Simulation summary

When rubidium bromate (R3m) is calculated with HSE06, the high-frequency dielectric constant ε∞ is 2.64, the index of refraction is 1.63, the n_max − n_min is 0.130, the sub-gap reflectivity R is 0.057 and the electronic contribution to the polarizability is 7.61 Å³ per formula unit.
We ran HSE06 + SOC on holes in sodium yttrium sulfide (R-3m) and found that its (S²σ/τ)_max at T = 300 K is 15 ×10¹⁰ W/(m K² s), its (S²σ/τ)_max at T = 600 K is 41 ×10¹⁰ W/(m K² s) and its (S²σ/τ)_max at T = 900 K is 63 ×10¹⁰ W/(m K² s).